Calculated properties

a mean-field microkinetic model on rev-vdW-DF2 (worse than guessing on published processes) run on thermal ALD of Mo on Mo(111) from MoCl4, then B2H6, doses: 10 Pa for 2 s then 100 Pa for 10 s, with 5 s purges (remark: this model missed its lab check; saturation is unsure, as dense layers rebuild the surface; self-limited growth) finished: net Mo gain per ALD cycle at a substrate temperature of 400 °C = 19 atoms/nm²